DFT results

ZrTa2Nb3N6 [Amm2, No. 38], point defect O_N (next to 3 Nb, 2 Ta and 1 Zr), O doping level: 8.33%
functional: GGA-PBEsol
density of states within about 0.4 eV of the Fermi energy: 0.250 states/eV per atom

B1 SiC, point defect Al_Si, Al doping level: 3.7%
functional: GGA-PBE
remark: doubtful
density of states within about 0.4 eV of the Fermi energy: 0.149 states/eV per atom

Hf2ZrCN2 [P-3m1], neutral N vacancy, 24-atom cell
functional: GGA-PBEsol
density of states within about 0.4 eV of the Fermi energy: 0.273 states/eV per atom

RbBi2 [Fd-3m]
functional: GGA-PBE
remark: doubtful
density of states within about 0.4 eV of the Fermi energy: 0.445 states/eV per atom

SnGeSi [P3m1, No. 156], point defect Tl_Sn (next to 4 Ge), on 1 of 8 sublattice sites
functional: GGA-PBEsol
density of states within about 0.4 eV of the Fermi energy: 0.147 states/eV per atom

MoCrB8 [P-1]
functional: GGA-PBE
density of states within about 0.4 eV of the Fermi energy: 0.116 states/eV per atom

BaAl2 [Fd-3m, No. 227]
functional: LDA
density of states within about 0.4 eV of the Fermi energy: 0.516 states/eV per atom

TiAlAs [Fdd2], under +2.4% of biaxial strain in the (001) plane (on the ordered crystal's own axes)
functional: GGA-PBE
density of states within about 0.4 eV of the Fermi energy: 0.400 states/eV per atom

FeCoNi [P3m1], neutral Fe vacancy, under +1.5% of biaxial strain in the (0001) plane, 27-atom cell
functional: GGA-PBE
density of states within about 0.4 eV of the Fermi energy: 1.218 states/eV per atom
electron spin polarization in an energy window around EF: -66.43 %
M_tot per cell: 42.15 μB
max. atomic spin moment ms: 2.655 μB

NbWAl10 [P312, No. 149]
functional: r²SCAN
remark: doubtful
density of states within about 0.4 eV of the Fermi energy: 0.266 states/eV per atom

SrIrO3 [Cmcm, No. 63]
functional: LAK
density of states within about 0.4 eV of the Fermi energy: 0.237 states/eV per atom
electron spin polarization in an energy window around EF: -67.28 %
max. atomic spin moment ms: 0.652 μB

face-centered tetragonal In, point defect Cd_In, on 1 of 27 sublattice sites
functional: r²SCAN
density of states within about 0.4 eV of the Fermi energy: 0.419 states/eV per atom